formula & symmetry & functional & result \\
\hline
Au2InGa3 & P-1 & DFT-r2SCAN & gold 5d density of states at the Fermi energy per eV per gold atom 0.078; indium 5s density of states at the Fermi energy per eV per indium atom 0.13; indium 5p density of states at the Fermi energy per eV per indium atom 0.29; gallium 4s density of states at the Fermi energy per eV per gallium atom 0.091; gallium 4p density of states at the Fermi energy per eV per gallium atom 0.29 \\
anatase-type TaON & - & DFT-r2SCAN & G 73.4 GPa; Young's modulus E 198 GPa; Poisson ratio (ν) 0.35; calculated density 8.93 g cm⁻³; bulk modulus B 209 GPa; universal anisotropic index 1.5 \\
Ba₄FeIr₂O₁₀ & Cmc2₁, no. 36 & r²SCAN+U & average volume of barium atoms by Bader partitioning 22.8 Å^3; average volume of iron atoms by Bader partitioning 7.8 Å^3; average volume of iridium atoms by Bader partitioning 11.3 Å^3; average volume of oxygen atoms by Bader partitioning 13.2 Å^3 \\
Sr₃Ga₂O₅Cl₂ & P2₁2₁2₁, no. 19 & r²SCAN shifted to the HSE06 gap & energy at which direct absorption first reaches 1 per micrometre 5.31 eV; computed E_onset − E_g 0.06 eV; energy at which direct absorption first reaches 10 per micrometre 6.11 eV; coefficient of direct absorption for 589 nm light 0.00 per μm; η_max of an ideal 0.5 μm thick solar cell (direct transitions only) 0.0 % \\